First-principles data

Compound; Case; Functional; Remark; Bader atomic charge q(Ru) in the electronic ground state [e]; Bader charge of Ru with the core hole (hole charge included) [e]
bare Ru(0001); "surface Ru atom (bonded to H and 9 Ru; level with the adsorbate-free surface's top heavy atom; one of 2 alike) beside the adsorbed product of the step Ru(EtCp)2 → C14H17Ru* + H* (Ru(EtCp)2 dissociates at a C-H bond of an ethyl's CH3), coverage 0.99 per nm²"; r2SCAN on r2SCAN+rVV10 geometries; the product may have lower forms; 0.00; -0.28